DFT results

formula & case & functional & remark & result \\
\hline
a free-standing (101) film of 6 cation layers cut from polar orthorhombic (Pca21) ZrO2 & polar axis c, with 1 × (F⁻ added on the positive face and O replaced by F on the negative face) per 37 Å² cell & one-shot HSE06 on r²SCAN+rVV10 orbitals and geometries & not checked against measurements; the bare film is only metastable & energy change ΔE on adding charges to the faces of the bare film by uptake of HF and loss of H2O (per pair, negative when favoured) -3.541 eV; change in ionization potential relative to the bare film (from the bulk VBM, averaged over both surfaces) 0.76 eV \\
T-phase (P42/nmc) Hf0.5Zr0.5O2 (100) film with 8 layers of metal ions and vacuum on both sides & indices based on a 3.6 × 3.6 × 5.2 Å unit cell, layered Hf/Zr ordering, 1 adsorbed H2O per face, 37 Å² surface cell & PBEsol on r²SCAN+rVV10 geometries & the same calculation in r2SCAN+rVV10 missed its lab check; the bare film is only metastable; it may have no barrier to the lower form; only metastable & total-energy change on adsorption per H2O added to the pristine slab (negative if stabilizing) -2.087 eV \\